First-principles data

Formula, Symmetry, Functional, Result
sodium hafnium chloride Na₂HfCl₆, "R-3, #148", r²SCAN+rVV10, average on-site force constant of Na 38 N/m; average on-site force constant of Hf 250 N/m; average on-site force constant of Cl 79 N/m
CaMoN3, C2/m, r2SCAN meta-GGA, average on-site force constant of Ca 105 N/m; average on-site force constant of Mo 561 N/m; average on-site force constant of N 264 N/m
HoBi2O4I, P4/mmm, r2SCAN meta-GGA, average on-site force constant of Ho 176 N/m; average on-site force constant of Bi 208 N/m; average on-site force constant of O 151 N/m; average on-site force constant of I 44 N/m
CuInTeS, I212121, r²SCAN+rVV10, average on-site force constant of Cu 58 N/m; average on-site force constant of In 128 N/m; average on-site force constant of Te 130 N/m; average on-site force constant of S 124 N/m
Cu3MnSe2S2, C2, r2SCAN meta-GGA, average on-site force constant of Cu 86 N/m; average on-site force constant of Mn 145 N/m; average on-site force constant of Se 117 N/m; average on-site force constant of S 132 N/m
ThRu4P12, Im-3, r2SCAN meta-GGA, average on-site force constant of Th 86 N/m; average on-site force constant of Ru 340 N/m; average on-site force constant of P 215 N/m
X2-Er2SiO5, C2/c, r2SCAN meta-GGA, average on-site force constant of Er 255 N/m; average on-site force constant of Si 751 N/m; average on-site force constant of O 272 N/m
rubidium sodium beryllium oxide RbNa₅Be₈O₁₁, "P-1, #2", r2SCAN meta-GGA, average on-site force constant of Rb 67 N/m; average on-site force constant of Na 54 N/m; average on-site force constant of Be 298 N/m; average on-site force constant of O 264 N/m
lithium palladium oxide Li₂PdO₂, "Immm, #71", r2SCAN meta-GGA, average on-site force constant of Li 74 N/m; average on-site force constant of Pd 328 N/m; average on-site force constant of O 200 N/m
MnO(SeO₄), "C2/c, #15", r²SCAN+U, average on-site force constant of Mn 415 N/m; average on-site force constant of Se 828 N/m; average on-site force constant of O 259 N/m
strontium nitride SrN₂, "I4/mmm, #139", r2SCAN meta-GGA, average on-site force constant of Sr 99 N/m; average on-site force constant of N 327 N/m
luberoite (Pt₅Se₄), -, r2SCAN meta-GGA, average on-site force constant of Pt 221 N/m; average on-site force constant of Se 189 N/m
Cs2Li3GaO4, Ibam, r2SCAN meta-GGA, average on-site force constant of Cs 53 N/m; average on-site force constant of Li 80 N/m; average on-site force constant of Ga 364 N/m; average on-site force constant of O 150 N/m
MgNiP₂O₇, "P-1, #2", r²SCAN+U, average on-site force constant of Mg 156 N/m; average on-site force constant of Ni 189 N/m; average on-site force constant of P 1029 N/m; average on-site force constant of O 378 N/m
Mo₂Si₄O₇(PO₄)₄, "P-1, #2", r²SCAN+U, average on-site force constant of Mo 631 N/m; average on-site force constant of Si 791 N/m; average on-site force constant of P 1032 N/m; average on-site force constant of O 397 N/m
cesium neodymium sulfide CsNdS₂, "R-3m, #166", r²SCAN+rVV10, average on-site force constant of Cs 34 N/m; average on-site force constant of Nd 125 N/m; average on-site force constant of S 84 N/m
HfCo2Si2, I4/mmm, r2SCAN meta-GGA, average on-site force constant of Hf 127 N/m; average on-site force constant of Co 258 N/m; average on-site force constant of Si 261 N/m
C₂H₄LiNaO₅, "P-1, #2", r²SCAN+rVV10, average on-site force constant of Na 60 N/m; average on-site force constant of Li 86 N/m; average on-site force constant of H 232 N/m; average on-site force constant of C 922 N/m; average on-site force constant of O 445 N/m
perovskite LaErO₃, -, r2SCAN meta-GGA, average on-site force constant of La 182 N/m; average on-site force constant of Er 263 N/m; average on-site force constant of O 143 N/m
ZnAlCrO4, Imma, r²SCAN+U, average on-site force constant of Zn 181 N/m; average on-site force constant of Al 310 N/m; average on-site force constant of Cr 415 N/m; average on-site force constant of O 264 N/m
sodium lithium lead bromide NaLiPb₂Br₆, "R3, #146", r²SCAN+rVV10, average on-site force constant of Na 36 N/m; average on-site force constant of Li 18 N/m; average on-site force constant of Pb 60 N/m; average on-site force constant of Br 41 N/m
BaGa₂Te₂Se₂, "Cccm, #66", r²SCAN+rVV10, average on-site force constant of Ba 57 N/m; average on-site force constant of Ga 141 N/m; average on-site force constant of Te 103 N/m; average on-site force constant of Se 103 N/m
calcium niobium fluoride CaNb₂F₁₂, "C2, #5", r²SCAN+rVV10, average on-site force constant of Ca 151 N/m; average on-site force constant of Nb 714 N/m; average on-site force constant of F 155 N/m
manganese hafnium sulfide Mn₂Hf₃S₈, "C2/m, #12", r2SCAN meta-GGA, average on-site force constant of Mn 80 N/m; average on-site force constant of Hf 178 N/m; average on-site force constant of S 128 N/m
copper zinc chromium selenide Cu₃ZnCr₈Se₁₆, "R3m, #160", r2SCAN meta-GGA, average on-site force constant of Cu 84 N/m; average on-site force constant of Zn 98 N/m; average on-site force constant of Cr 150 N/m; average on-site force constant of Se 132 N/m
SrCuSbSe3, P21/m, r²SCAN+rVV10, average on-site force constant of Sr 63 N/m; average on-site force constant of Cu 47 N/m; average on-site force constant of Sb 81 N/m; average on-site force constant of Se 79 N/m
InSb₂Se₃, "P-3m1, #164", r²SCAN+rVV10, average on-site force constant of In 95 N/m; average on-site force constant of Sb 98 N/m; average on-site force constant of Se 79 N/m
Ba₄Sb₂O, "I4mm, #107", r²SCAN+rVV10, average on-site force constant of Ba 59 N/m; average on-site force constant of Sb 56 N/m; average on-site force constant of O 65 N/m
copper scandium telluride CuSc₅Te₈, "F-43m, #216", r²SCAN+rVV10, average on-site force constant of Cu 53 N/m; average on-site force constant of Sc 105 N/m; average on-site force constant of Te 94 N/m
ilmenite-type LiNbO3, R-3, r2SCAN meta-GGA, average on-site force constant of Li 31 N/m; average on-site force constant of Nb 564 N/m; average on-site force constant of O 224 N/m
Ag₃NSeO₃, "R3c, #161", r2SCAN meta-GGA, average on-site force constant of Ag 91 N/m; average on-site force constant of N 253 N/m; average on-site force constant of Se 730 N/m; average on-site force constant of O 214 N/m
Zn4TeSe3, R3m, r²SCAN+rVV10, average on-site force constant of Zn 98 N/m; average on-site force constant of Te 153 N/m; average on-site force constant of Se 134 N/m